Simulation summary

formula; space group; system; functional; remark; result
L11 PtCu; -; silver replacing copper, 25% Ag; DFT-PBE; -; density of states within about 0.4 eV of the Fermi energy 0.503 states/eV per atom
In2NSb; P-4m2; arsenic replacing nitrogen, 1 in 8; DFT-PBEsol; -; density of states within about 0.4 eV of the Fermi energy 0.403 states/eV per atom
Ti4Ge3Si5; C2; neutral titanium vacancy (site 2 of 3), 36-atom cell; DFT-PBEsol; -; density of states within about 0.4 eV of the Fermi energy 0.416 states/eV per atom
tantalum disilicide; P3112; antimony replacing silicon, 1 in 18; DFT-PBE; -; density of states within about 0.4 eV of the Fermi energy 0.304 states/eV per atom
SiGe; Iba2; -; DFT-r2SCAN; doubtful; density of states within about 0.4 eV of the Fermi energy 0.096 states/eV per atom
gold; -; -; PW91; doubtful; density of states within about 0.4 eV of the Fermi energy 0.229 states/eV per atom
IrRh2Al3; Cmmm; neutral C interstitial, 24-atom cell; DFT-r2SCAN; doubtful; density of states within about 0.4 eV of the Fermi energy 0.363 states/eV per atom
Si4GeC3; P-43m; neutral Si vacancy, 32-atom cell; DFT (LDA); doubtful; density of states within about 0.4 eV of the Fermi energy 0.160 states/eV per atom
ZrSeTe; P-6m2; neutral antisite tellurium on the selenium sublattice, 24-atom cell; DFT (LDA); -; density of states within about 0.4 eV of the Fermi energy 0.551 states/eV per atom
tungsten tetraboride; Immm; neutral boron vacancy, under +1.5% of biaxial strain in the (001) plane, 40-atom cell; r2SCAN+SOC; -; density of states within about 0.4 eV of the Fermi energy 0.173 states/eV per atom
anti-ThCr2Si2-type La2BiO2; -; -; DFT-r2SCAN; -; density of states within about 0.4 eV of the Fermi energy 0.157 states/eV per atom
W3Mo5N8; Pm; neutral antisite tungsten on the molybdenum sublattice (site 2 of 5), 32-atom cell; DFT (LDA); -; density of states within about 0.4 eV of the Fermi energy 0.386 states/eV per atom
Nb3AsP2; Imm2; lead replacing arsenic (site 2 of 2), 16.7% Pb; DFT-PBEsol; -; density of states within about 0.4 eV of the Fermi energy 0.310 states/eV per atom
RuWO5; Amm2; fluorine replacing oxygen (next to 2 Ru and 1 W), 10% F; DFT-r2SCAN; -; density of states within about 0.4 eV of the Fermi energy 0.210 states/eV per atom
PtCoFe6; R-3m; -; DFT-r2SCAN; -; "density of states within about 0.4 eV of the Fermi energy 0.412 states/eV per atom; spin polarization near the Fermi level -35.99 %; maximum atom-resolved spin moment 3.006 Bohr magnetons"
iridium oxide; P42/mnm; neutral oxygen vacancy, 24-atom cell; DFT (LDA); -; density of states within about 0.4 eV of the Fermi energy 0.496 states/eV per atom
germanium; P63/mmc; substitutional silver (site 1 of 2), 1 in 36; DFT (LDA); -; density of states within about 0.4 eV of the Fermi energy 0.455 states/eV per atom
Au2SiPSb; Amm2; -; DFT-r2SCAN; -; density of states within about 0.4 eV of the Fermi energy 0.359 states/eV per atom
MgCu4Sn; F-43m; neutral nitrogen interstitial, 24-atom cell; DFT-PBEsol; -; density of states within about 0.4 eV of the Fermi energy 0.237 states/eV per atom
diiron arsenide; P4/nmm; nickel replacing iron (12-fold site), 1 in 16; DFT-PBEsol; -; "density of states within about 0.4 eV of the Fermi energy 0.956 states/eV per atom; spin polarization near the Fermi level -50.51 %; total magnetization of the cell 22.97 Bohr magnetons; maximum atom-resolved spin moment 2.078 Bohr magnetons"
YRuBi; F-43m; -; TPSS; -; density of states within about 0.4 eV of the Fermi energy 1.130 states/eV per atom
Mo3VS8; P-6m2; -; PBE+D3(BJ); -; "density of states within about 0.4 eV of the Fermi energy 0.157 states/eV per atom; spin polarization near the Fermi level -22.10 %; maximum atom-resolved spin moment 0.726 Bohr magnetons"
Hf3ZrC4; Pmmm; -; DFT-r2SCAN; -; density of states within about 0.4 eV of the Fermi energy 0.126 states/eV per atom
Mo3Fe3Al2C2; P-4m2; chromium replacing molybdenum (site 2 of 2), 16.7% Cr; DFT-PBE; -; "density of states within about 0.4 eV of the Fermi energy 0.853 states/eV per atom; spin polarization near the Fermi level -21.68 %; total magnetization of the cell 10.63 Bohr magnetons; maximum atom-resolved spin moment 1.669 Bohr magnetons"
SnGe5Si2; P3m1; neutral antisite silicon on the germanium sublattice (site 5 of 5), 32-atom cell; DFT-PBEsol; -; density of states within about 0.4 eV of the Fermi energy 0.085 states/eV per atom
TiCoSi; Pnma; -; DFT-r2SCAN; -; density of states within about 0.4 eV of the Fermi energy 0.714 states/eV per atom
WAsI; Pm; -; rev-vdW-DF2; -; density of states within about 0.4 eV of the Fermi energy 0.515 states/eV per atom
FeCo3Ni3Ge; P4mm; -; DFT-r2SCAN; -; "density of states within about 0.4 eV of the Fermi energy 0.683 states/eV per atom; spin polarization near the Fermi level -55.22 %; maximum atom-resolved spin moment 2.976 Bohr magnetons"
Si3Ge2Sn; P3m1; -; DFT-r2SCAN; -; density of states within about 0.4 eV of the Fermi energy 0.071 states/eV per atom
MgNi2In; I4/mmm; -; DFT-PBEsol; -; density of states within about 0.4 eV of the Fermi energy 0.562 states/eV per atom
Si3CGe2; P3m1; -; DFT-PBE; -; density of states within about 0.4 eV of the Fermi energy 0.130 states/eV per atom
Cd2SSe; R-3m; neutral selenium vacancy, 28-atom cell; DFT-PBE; -; density of states within about 0.4 eV of the Fermi energy 0.118 states/eV per atom